- B2 YRh, r2SCAN structure: r2SCAN+SOC mean Fermi velocity v_F 6.13 ×10⁵ m/s
- α-quartz silicon(IV) oxide, Mg_Si-F_O associate, charge -1, atom: Mg with 3 O at 1.84 to 1.86 Å and 1 F at 2.04 Å, part of the defect: r2SCAN ΔSCF (remark: such values missed their lab check, which had only other elements; the frozen core may make Mg's shifts 10 to 20% too large) Mg 2p binding energy minus that of magnesium substituting for silicon in charge state -2 1.88 eV, initial-state contribution to the Mg 2p core-level shift relative to substitutional Mg on the Si site in charge state -2 1.78 eV, final-state contribution to the Mg 2p core-level shift relative to Mg on the Si site in charge state -2 0.10 eV
- HfO2, polar orthorhombic phase (Pca21), (101) film at -3% biaxial strain: r2SCAN+rVV10 V per cation 31.99 Å^3, average anion off-centring along the polar direction, relative to the fluorite sites 0.305 Å, σ_∥ (mean in-plane stress, tensile positive) -13.6 GPa
- clean Cu(111) surface, one impact of a neutral 50 eV Ar atom, incident along the normal, aimed at a point 0.1 Å from the middle of the widest gap between the top atoms, on a line that passes 1.36 Å from Cu at the top and 1.47 Å from Cu at the top, slab at 0 K, at the moment of the greatest force on the projectile: r2SCAN molecular dynamics (remark: one trajectory, not a mean) F_projectile 30.6 eV/Å, instantaneous distance of the projectile from the nearest copper atom 1.55 Å, height of the topmost host atom minus that of the projectile -0.62 Å, kinetic energy of the projectile 30.05 eV